Simulation summary

Compound & Space group & Functional & Remark & Net moment [μB/atom] \\
\hline
TaRh4Al5 & P4/mmm & r²SCAN & - & 0.00 \\
ScPt₂In₂ & #59 & r²SCAN+rVV10 & - & 0.00 \\
BaMg3Ga & P21/m & r²SCAN & - & 0.00 \\
Ba₃GeO & #62 & r²SCAN+rVV10 & - & 0.00 \\
Tb3ThN4 & Cmmm & r²SCAN & 4f moments left out & 0.00 \\
Bi₂InTe₄ & #166 & vdW-DF-cx & - & 0.00 \\
MgGa₂SiN₄ & #31 & r²SCAN+rVV10 & - & 0.00 \\
AgIn2AsS2 & Cc & r²SCAN+rVV10 & - & 0.00 \\
Na2Ca3Al2F14 & I213 & r²SCAN+rVV10 & - & 0.00 \\
In₄TiO₈ & #12 & HSE06 & - & 0.00 \\
alpha-quartz germania & #152 & r²SCAN & - & 0.00 \\
AsTe & #164 & r²SCAN+D4 & - & 0.00 \\
Na₂Sn(SO₄)₂ & #166 & r²SCAN & - & 0.00 \\
PbZn₁₅Ta₈N₂₄ & #1 & r²SCANh & - & 0.00 \\
Ca₉Ge₅ & #176 & r²SCAN & - & 0.00 \\
NbCrAl & #38 & LDA & - & 0.00 \\
BiTeO₄ & #9 & r²SCAN & - & 0.00 \\
YMg₄Pd & #51 & r²SCAN+rVV10 & - & 0.00 \\
YNiCu & #51 & r²SCAN & - & 0.00 \\
strontium pyrotantalate & #63 & r²SCAN & - & 0.00 \\
Cs3Ca2Cl7 & I4/mmm & r²SCAN+rVV10 & - & 0.00 \\
Pd6Ag3Te & P21/m & GGA-PBEsol & - & 0.00 \\
CaAl2Si2-type BaMg2As2 & P-3m1 & r²SCAN+rVV10 & - & 0.00 \\
NaBaGe & Cmcm & r²SCAN & - & 0.00 \\